crystal; symmetry; system; method; remark; result
gas-phase dissociative electron attachment e⁻ + MoMeCl5 → MoCl5 + CH3⁻; -; -; PBE0-D3(BJ)//ωB97X-D3(BJ); not checked against measurements; thermodynamic energy threshold E_thr at 0 K 0.47 eV
wurtzite GaN; P63mc; interstitial W, net spin 1 μB at charge +3 and 2 μB at charge +2, in a metastable form at charge +2; HSE06 hybrid DFT; -; "transition level ε(+3/+2) measured from the VBM 2.10 eV; transition level ε(+3/+2) measured down from the CBM 1.11 eV"
ZnInGaO4; R3m; Be substituting for In (Be_In); DD-RSH-CAM; "a further charge may be stable; this method missed its lab check"; minimum stable charge state -1 e
SiH4* → SiH3* + H* on Ru(0001) already carrying 11.8 × 10¹⁴ Si adatoms/cm²; -; supercell area of 1.02 nm²; rev-vdW-DF2; "not checked against measurements; an adsorbed state may be short-lived; the surface itself rearranges; the layer rearranges into a lower form than its reference; the layer has a lower arrangement that the search missed"; ΔE of reaction with adsorbates at infinite separation -1.48 eV
monoclinic HfO2; -; C interstitial (C_i), total magnetic moment 0 μB for q = 0 and 1 μB for q = -1, metastable configuration at q = 0; DD-r²SCAN; "a lower electronic state was found; one charge is never the lowest (negative U); such values missed their lab check"; "energy released on relaxing charge state 0 from the equilibrium geometry of charge state -1 to its own 1.56 eV; HR factor, q = 0, starting at the q = -1 geometry 44; ħω_eff, charge state q = 0, along the 0/-1 configuration coordinate 32 meV; energy released on relaxing charge state -1 from the equilibrium geometry of charge state 0 to its own 1.50 eV; HR factor, q = -1, starting at the q = 0 geometry 39; ħω_eff, charge state q = -1, along the 0/-1 configuration coordinate 35 meV"
pair of neutral Ne and As atoms in vacuum; -; putative electronic ground state; scalar-relativistic r²SCAN; -; "highest occupied molecular orbital energy at a separation of 0.15 Å -3.86 eV; highest occupied molecular orbital energy at a separation of 0.2 Å -3.72 eV; highest occupied molecular orbital energy at a separation of 0.25 Å -2.56 eV; highest occupied molecular orbital energy at a separation of 0.3 Å -2.81 eV; highest occupied molecular orbital energy at a separation of 0.35 Å -3.44 eV; highest occupied molecular orbital energy at a separation of 0.4 Å -4.50 eV"
gaseous MoCl4; -; name: molybdenum tetrachloride; r²SCAN-D4//ωB97X-D3(BJ); the singlet is spin-contaminated, so the true gap is probably about twice this; singlet–triplet electronic energy gap (E_S − E_T) 0.41 eV
single ruthenium adatom on Cu(100) whose surface layer is a quarter Mo; -; -; DFT (PBEsol); "the same calculation in r2SCAN+rVV10 missed its lab check on metal adatoms; the added element's arrangement is assumed"; E_ads (vs. isolated atom, negative = bound) -6.539 eV